DFT results

At the r2SCAN level, orthorhombic yttrium molybdate (011) (Pbcn, No. 60) (terminated by O (out of 3 O) over O, MoO, O, O, O, 2 O (out of 3 O) and O, from the bulk band edges) shows an electron affinity of 4.18 eV.
At the r2SCAN level, the (001) surface of Li3Ba2TaN4 (C2/c) (ending in Li over BaN, from the bulk band edges) shows an electron affinity of 0.20 eV.
At the r2SCAN level, the (001) surface of Cu2ZnSiTe2Se2 (C2) (ending in half a plane of Zn over Te, from the bulk band edges) shows an electron affinity of 4.22 eV.
According to r2SCAN+U, BaMnO₄B (100) (Pnma, No. 62) (terminated by half a plane of O over B, from the bulk band edges) has an electron affinity of 3.58 eV.
According to r2SCAN+rVV10, GdTlTe₂ (101̄7) (R3̄m, No. 166) (terminated by half a plane of Tl over Te, from the bulk band edges) has an electron affinity of 3.15 eV.
According to r2SCAN+rVV10, the (001) surface of C4H14F2N2O10P2U2 (P-1) (ending in H (out of NHF) over NF (out of NHF) and H, from the bulk band edges) has an electron affinity of 3.77 eV.
According to HSE06, In₇Se₁₀ (112̄0) (R32, No. 155) (terminated by 2 Se over 2 In, from the bulk band edges) has an electron affinity of 4.67 eV.
At the r2SCAN+rVV10 level, C₂H₃CuN₄S (001) (P2₁/c, No. 14) (terminated by half a plane of N over H, from the bulk band edges) shows an electron affinity of 3.43 eV.
At the HSE06 level, the (0001) surface of MnP2S6 (R3) (ending in 3 S over P, from the bulk band edges) shows an electron affinity of 5.66 eV.
At the r2SCAN+rVV10 level, SnPbTe₂ (100) (P4/mmm, No. 123) (terminated by half a plane of SnTe over PbTe, from the bulk band edges) shows an electron affinity of 4.02 eV.
According to HSE06, wurtzite-derived magnesium germanium nitride (100) (terminated by N over MgGeN, from the bulk band edges) has an electron affinity of 2.15 eV.
According to r2SCAN, the (001) surface of CuNb3O8 (P21/c) (ending in O over O, from the bulk band edges) has an electron affinity of 5.75 eV.